[r2SCAN] zinc indate in Pnma, No. 62: hole mass parallel to the c-axis = 1.2 mₑ, mh* along a = 1.7 mₑ, hole eff. mass (b direction) = 6.6 mₑ